Simulation summary

Within HSE06, N on S's site beside N on S's site in the same plane in free-standing monolayer 2H-MoS2 (remark: not checked against measurements) is found to have a formation energy when neutral (from N2 gas and α-S) of 4.39 eV. L21 YAu2In (at the r2SCAN equilibrium geometry) was studied in HSE06 + Boltzmann transport with a constant mean free path (remark: the same calculation in r2SCAN missed its lab check; the mean Hall coefficient's sign depends on the scattering that is assumed), where its ordinary weak-field Hall coefficient at 295 K (negative if electron-like) equals 1.37 ×10⁻¹⁰ m³/C. Within r2SCAN+rVV10, HfO2 in space group Pca2₁ (No. 29) ((001) film, -1% biaxial strain, homogeneous switching with exchange of the polar and spacer layers) is found to have a volume per cation site (at the transition state) of 32.70 Å³ and a calculated band gap (at the transition state) of 5.25 eV. Within transition-state theory on rev-vdW-DF2//r2SCAN+rVV10, the reaction C11H19O2* + H2O → Hthd + OH* at a full inhibitor layer of 2,2,6,6-tetramethyl-3,5-heptanedione (enol) (bound by Hthd + OH* → C11H19O2* + H2O; 1.4 per nm²) on amorphous SiO2 with 4.1 OH per nm² (1.45 nm² cell, gas at 10 Pa) (remark: r2SCAN+rVV10 missed its lab check on layers' densities and losses; one patch of a glass that a learned potential made; the reference surface relaxed to a lower form; the slab has a lower form) is found to have a Arrhenius activation energy of the reaction from the adsorbed state (250 °C) of 1.06 eV, a log10 of the rate constant of the reaction from the adsorbed state in s⁻¹ (250 °C) of 1.0, a log10 of the reverse rate constant in s⁻¹ (250 °C) of 2.4 and a log10 of the reaction probability per collision (250 °C) of -11.6. Within PBEsol, Mo substituting for Si at the coincidence interface of tetragonal MoSi2(110) with β-Si3N4(0001) (3:1 surface-cell coincidence at 29.9° rotation, Si3N4 strained by 3.1% and 2.8%, one antisite atom per 0.53 nm²) (remark: not checked against measurements; an idealized interface, with no sites tried inside the Si3N4) is found to have a segregation energy from a substitutional site in bulk MoSi2 (negative if bound) (most stable site) of -3.57 eV. Within PBEsol (partly with r2SCAN force constants) + T-matrix and Boltzmann transport, K_Mg in MgO (defect charge -1, conc. 1E20 cm-3, temp. 300 K, relaxation-time approx., w/o free-carrier scattering) (remark: the same calculation in r2SCAN missed its lab check on dopants that give free carriers; the defect's scattering is probably a little low) is found to have a phonon frequency (below which 50% of the heat is carried) of 5.7 THz and a phonon mean free path (below which 50% of the heat is carried) of 34 nm. Within HSE06, Cu_Ga in beta-Ga2O3 [#12] (charge -1, spin 1/2, on the Ga site with 6 O at a mean 2.00 Å, about C1 symmetry, nucleus: O with 3 Ga at 1.84 to 2.02 Å and 1 Cu at 2.21 Å, 2.21 Å from the atom with the most spin) is found to have an isotropic ¹⁷O hyperfine coupling a of -11.1 MHz, an axial ¹⁷O hyperfine coupling b (A∥ = a + 2b) of -4.17 MHz, a net spin on the atom (in its Voronoi cell) of 0.018 electrons, a net s spin on the atom (in its PAW sphere) of 0.001 electrons and a net p spin on the atom (in its PAW sphere) of 0.017 electrons. the gas-phase reaction TiCl3(NEtMe) → TiCl3(NHMe) + C2H4 was studied in ωB97M(2)//PBE0-D3(BJ) (remark: not checked against measurements), where its reaction enthalpy at 298 K equals 98.3 kJ/mol. Within r2SCAN+rVV10, a Co adatom on Mo(110) (remark: functionals disagree on its spin) is found to have a distance to the nearest Mo atom (at its lowest site) of 2.39 Å, a height above the clean surface's outermost atom (at its lowest site) of 1.77 Å, a Bader charge (at its lowest site) of -0.27 e and a magnitude of its Hirshfeld spin moment (at its lowest site) of 1.98 μB. Within LC-ωPBE-D3(BJ)/SMD//B3LYP-D4 with no outer waters and a literature proton hydration energy, the aqueous equilibrium C2H3N3 ⇌ C2H2N3⁻ + H⁺ (ligand, in any protonation state: 1,2,4-triazole) (remark: the same calculation in ωB97M-V/SMD missed its lab check; the method's mean absolute error on like measurements is 3.8 log units) is found to have a pKa at 25 °C of 17.0. The reaction [C2H5S]* + MoO2Cl2 → Cl* + [C2H5S]MoO2Cl at a full inhibitor layer of ethanethiol (bound by EtSH + OH* → C2H5S* + H2O; 4.5 per nm²) on a-Al2O3 (7.2 OH/nm²) (at a gas pressure of 10 Pa, in a 1.11 nm² simulation cell) was studied in transition-state theory on optB88-vdW//r2SCAN+rVV10 (remark: not checked against measurements; one patch of a glass that a learned potential made; the slab has a lower form; with estimated vibrations), where its log10 of the net rate per site in s⁻¹, ignoring competing reactions (250 °C) equals 2.1, its log10 of the net rate per site in s⁻¹, ignoring competing reactions (400 °C) equals 1.2 and its log10 of the net rate per site in s⁻¹, ignoring competing reactions (550 °C) equals 0.7. Within ωB97X-D3(BJ), gaseous FeOF (name: fluorooxoiron) (remark: a ground state's spin is unsure) is found to have a Hirshfeld charge on the Fe atom of 0.74 e, a Hirshfeld charge on the O atom of -0.39 e, a Hirshfeld charge on the F atom of -0.35 e, a Hirshfeld spin population on the Fe atom of 4.10, a Hirshfeld spin population on the O atom of 0.81 and a Hirshfeld spin population on the F atom of 0.10. Interstitial Li at the coherent twin boundary on (111) in InAs [F-43m] (a rotation twin, charge +1) was studied in r2SCAN (remark: not checked against measurements), where its segregation energy (on the lowest site in the fault, negative if bound, from the side of the polar fault on which the guest's energy is lower) equals 0.001 eV and its segregation energy (on the lowest site near the fault, negative if bound, from the side of the polar fault on which the guest's energy is lower) equals -0.005 eV. Bi7Cu4S12 [#12] (relaxed using the r2SCAN functional, b the shortest axis and a the longest) was studied in PBEsol + Boltzmann transport with a constant mean free path (remark: not checked against measurements), where its transverse orbital magnetoresistance Δρ/ρ (averaged over three axes, with field times mean free path at 100 T nm) equals 1.8 %, its transverse orbital magnetoresistance Δρ/ρ (averaged over three axes, with field times mean free path at 1000 T nm) equals 55 %, its longitudinal orbital magnetoresistance Δρ/ρ (averaged over three axes, with field times mean free path at 100 T nm) equals 0.92 % and its longitudinal orbital magnetoresistance Δρ/ρ (averaged over three axes, with field times mean free path at 1000 T nm) equals 20 %. Within r2SCAN+rVV10, a C atom (bonded to H, C and N; C-C 1.36 Å, C-N 1.37 Å) of intact adsorbed imidazole on Ru(0001), with a quarter layer of O in hcp hollows (2×2) (coverage 0.99 per nm²) is found to have a bond length C-H of 1.08 Å and a height above the adsorbate-free surface's top heavy atom of 3.2 Å. An S atom (in C2H5S; bonded to C, and to 3 Y of the surface) of the adsorbed product of the step OH* + EtSH → SEt* + H2O on hydroxylated bixbyite Y2O3(111) surface with 3.1 bridging OH groups per nm² (θ = 0.52 nm⁻²) was studied in r2SCAN ΔSCF on r2SCAN+rVV10 geometries (remark: not checked against measurements; the product may have lower forms), where its core-level S 2p3/2 binding-energy shift (relative to S bonded to H and C in gaseous EtSH) equals -3.48 eV, its initial-state part of the S 2p3/2 shift (relative to S bonded to H and C in gaseous EtSH) equals -1.51 eV and its final-state (screening) part of the S 2p3/2 shift (relative to S bonded to H and C in gaseous EtSH) equals -1.97 eV.